rev-vdW-DF2//r²SCAN+rVV10 run on amorphous SiO2 with 4.1×10¹⁴ OH/cm², reaction [C5H13O2Si]* + Ru(chd)(CO)3 → [C5H13O2Si]Ru(chd)(CO)2* + CO (Ru(chd)(CO)3 = tricarbonyl(1,3-cyclohexadiene)ruthenium) at a full inhibitor layer of trimethoxy(propyl)silane (bound by Si(nPr)(OMe)3 + H* → SiC5H13O2* + CH4O; 2.8 per nm²), less one molecule per cell,, 1.45 nm² of surface per supercell (remark: not checked against measurements; an unconfirmed saddle; one patch of a glass that a learned potential made; the slab has a lower form) finished: apparent activation energy relative to the separated reactants = 1.23 eV, activation energy Ea referenced to the adsorbed state = 1.89 eV
HSE06-D3(BJ)//r²SCAN+rVV10 run on amorphous Si3N4 with 4.3 NH2 and 4.3 NH per nm², reaction MoO2Br2 → MoO2Br2* (in which the surface's Si-N bond parts) at a full inhibitor layer of acetylacetone (enol) (bound by Hacac + NH2* → C5H7O2* + NH3; 3.4 per nm²), less one molecule per cell,, 1.16 nm² cell (remark: not checked against measurements; an unconfirmed saddle; its edge-sharing tetrahedra may be unusually reactive; one patch of a glass that a learned potential made; the slab has a lower form) finished: apparent activation energy relative to the separated reactants = 0.93 eV, activation energy Ea referenced to the adsorbed state = 1.91 eV, ΔETS = ETS(with inhibitor) − ETS(without inhibitor), best site on each surface = 1.36 eV
HSE06-D3(BJ)//r²SCAN+rVV10 run on amorphous Al2O3 with 7.2 OH per nm², reaction Ru(tmm)(CO)3 → Ru(tmm)(CO)2* + CO (Ru(tmm)(CO)3 = tricarbonyl(trimethylenemethane)ruthenium) at a full inhibitor layer of (dimethylamino)trimethylsilane (bound by SiMe3(NMe2) + H* → SiC3H9* + C2H7N; 2.7 per nm²), less one molecule per cell,, 1.11 nm² cell (remark: not checked against measurements; one patch of a glass that a learned potential made; the slab has a lower form) finished: apparent activation energy relative to the separated reactants = 0.99 eV, activation energy Ea referenced to the adsorbed state = 1.80 eV, ΔETS = ETS(with inhibitor) − ETS(without inhibitor), best site on each surface = 0.24 eV, ΔE, separated reactants → adsorbed products = 0.92 eV, net reaction energy with reactants and products at infinite separation = 0.95 eV
optB88-vdW//r²SCAN+rVV10 run on bare W(110) slab, reaction [C2H5O]* + Mo(NtBu)2(NMe2)2 → NMe2* + [C2H5O]Mo(NtBu)2(NMe2) (Mo(NtBu)2(NMe2)2 = bis(tert-butylimido)bis(dimethylamido)molybdenum) at a full inhibitor layer of ethanol (bound by EtOH → C2H5O* + ½ H2; 6.7 per nm²), less one molecule per cell,, 1.48 nm² of surface per supercell (remark: not checked against measurements; a higher saddle may lie on the way; an inhibitor lifts off the surface, over an unknown barrier; an unconfirmed saddle; the reference layer relaxed to a lower form) finished: apparent activation energy relative to the separated reactants = 2.29 eV, activation energy Ea referenced to the adsorbed state = 3.34 eV
r²SCAN+rVV10 run on bare Ru(0001), reaction Ru(chd)(CO)3 → C9H7O3Ru* + H* (by C-H scission; Ru(chd)(CO)3 = tricarbonyl(1,3-cyclohexadiene)ruthenium) at a full inhibitor layer of ethanol (bound by EtOH → C2H5O* + ½ H2; 5.7 per nm²), less one molecule per cell,, 1.57 nm² cell (remark: not checked against measurements; an unconfirmed saddle; the inhibitors move aside, over an unknown barrier) finished: apparent activation energy relative to the separated reactants = -0.07 eV, activation energy Ea referenced to the adsorbed state = 0.61 eV, ΔETS = ETS(with inhibitor) − ETS(without inhibitor), best site on each surface = 2.92 eV